Task: estimate the LAK on r2SCAN geometries result for an In atom (bonded to 4 O; to 5 O without the defect; 2.50 Å from the defect) at an O vacancy (charge +2; the missing O was bonded to 2 In and 1 Ga; nearest metals In at 2.1 Å, In at 2.5 Å, Ga at 2.6 Å, Ga at 3.2 Å and Zn at 3.6 Å) in amorphous InGaZnO4 of low density (5.53 g/cm³) (remark: such values missed their lab check, which had only other elements; a learned potential made the glass; includes a lasting rearrangement of the glass).
Answer: ¹¹⁵In NQCC (C_Q) 306 MHz